First-principles data

P63/mmc Co(0001) on P63/mmc Cd(0001) | r²SCAN+rVV10 | ideal work of separation: 2.06 J m-2 | shortest interfacial contact distance: 2.60 Å | contact potential difference Φ(Co) − Φ(Cd): 0.976 eV
I4/mmm VNi3(101) on P63/mmc Ru(10-10) | r²SCAN+rVV10 | ideal work of separation: 5.63 J m-2 | shortest interfacial contact distance: 2.23 Å | contact potential difference Φ(VNi$_{3}$) − Φ(Ru): -1.25 eV
tetragonal ZnSiAs$_{2}$(110)/trigonal SnSe$_{2}$(0001) | r²SCAN+rVV10 | ideal work of separation: 0.224 J m-2 | shortest interfacial contact distance: 3.42 Å | interface dipole: -0.162 eV
P-3m1 Ti2O(0001) on Fm-3m Au(111), fit 2 | r²SCAN+rVV10 | ideal work of separation: 4.36 J m-2 | shortest interfacial contact distance: 2.71 Å | contact potential difference Φ(Ti$_{2}$O) − Φ(Au): -0.490 eV
fcc Ag(111)/hexagonal Zr$_{3}$Al$_{3}$C$_{5}$(0001) | r²SCAN+rVV10 | ideal work of separation: 2.36 J m-2 | shortest interfacial contact distance: 2.53 Å | contact potential difference Φ(Ag) − Φ(Zr$_{3}$Al$_{3}$C$_{5}$): 1.70 eV
Fm-3m ScSe(100) on Pnma NaMgF3(010) | r²SCAN+rVV10 (remark: this method failed a lab check: work of separation) | ideal work of separation: 0.666 J m-2
TiSi$_{2}$(010) (Fddd)/SiC(110) (F$\bar{4}$3m) | r²SCAN+rVV10 (remark: this method failed a lab check: work of separation) | ideal work of separation: 2.94 J m-2
Fm-3m Au(100) on P4/mbm Mo3B2(201) | r²SCAN+rVV10 | ideal work of separation: 3.14 J m-2 | shortest interfacial contact distance: 2.15 Å | contact potential difference Φ(Au) − Φ(Mo$_{3}$B$_{2}$): 0.305 eV
rhombohedral KPrTe$_{2}$(0001)/cubic GaAs(111)A, coincidence cell 3 | r²SCAN+rVV10 | ideal work of separation: 0.253 J m-2 | shortest interfacial contact distance: 3.19 Å | interface dipole: -1.24 eV
defect chalcopyrite ZnIn$_{2}$Se$_{4}$(100)/orthorhombic SrZrO$_{3}$(010), coincidence cell 2 | r²SCAN+rVV10 | ideal work of separation: 0.329 J m-2 | shortest interfacial contact distance: 2.58 Å | interface dipole: 0.167 eV
monoclinic Pd$_{5}$B$_{2}$(201)/TiSi$_{2}$(021) (Cmcm) | r²SCAN+rVV10 | ideal work of separation: 3.36 J m-2 | shortest interfacial contact distance: 2.06 Å | contact potential difference Φ(Pd$_{5}$B$_{2}$) − Φ(TiSi$_{2}$): -0.0301 eV
orthorhombic CaB$_{2}$O$_{4}$(001)/tetragonal AlInAs$_{2}$(100) [zincblende (110)] | r²SCAN+rVV10 | ideal work of separation: 0.661 J m-2 | shortest interfacial contact distance: 1.81 Å | interface dipole: -1.19 eV
cubic FeS$_{2}$(100)/tetragonal BaSe$_{3}$(001) | r²SCAN+rVV10 | ideal work of separation: 0.768 J m-2 | shortest interfacial contact distance: 2.35 Å | interface dipole: 0.0848 eV
orthorhombic MoO$_{3}$(100)/cubic GaP(110) | r²SCAN+rVV10 | ideal work of separation: 0.582 J m-2 | shortest interfacial contact distance: 1.63 Å | interface dipole: 1.73 eV
cubic HfC(100)/bcc W(110) | r²SCAN+rVV10 | ideal work of separation: 3.60 J m-2 | shortest interfacial contact distance: 2.21 Å | contact potential difference Φ(HfC) − Φ(W): -0.801 eV
fcc Ag(100)/cubic LaS(100) | r²SCAN+rVV10 | ideal work of separation: 1.32 J m-2 | shortest interfacial contact distance: 3.40 Å | contact potential difference Φ(Ag) − Φ(LaS): 2.30 eV